DFT results

Crystal  Case  Functional  Remark  Result
an adlayer of HfCp on Si-terminated HfSi(210) (axes b < c < a)  2.14 nm² cell  RPBE//rev-vdW-DF2  not checked against measurements; at best metastable in rev-vdW-DF2; a forced packing, past saturation  mean formation energy per adsorbate (5.6 per nm², against Hf(s), CH4(g) and H2(g)) 7.37 eV
orthorhombic PbZrO3  silver dopant on a zirconium site (Ag_Zr)  HSE06  -  lowest stable charge -3 e